Computed values

According to HSE06+D3, Al2S2Se [C2/m] has a calculated direct band gap of 3.186 eV and a hole eff. mass (directional harmonic avg.) of 0.620 m0. At the HISS level, I1 Li2 O6 Y1(11-20) [R-3, No. 148] (t_film = 7.7 Å) shows a calculated direct band gap of 3.385 eV. According to DFT-PBEsol, the (11-20) surface of Mg2Cd3S4Se [R3m] (6.2 Å film) has a calculated direct band gap of 2.155 eV. According to DFT (LDA), Cd1 K1 O2 Rb1(100) [I4mm, No. 107] (t_film = 8.0 Å) has a calculated direct band gap of 1.395 eV.